formula; space group; method; remark; transverse speed of sound in a polycrystal [km/s]; elastic Debye temperature [K]
InTlF6; P3; PET-MAD-S 1.6 (machine-learned potential); doubtful: it relaxed to a cell whose proportions differ from the given one's by over 8%; 1.724; 230.9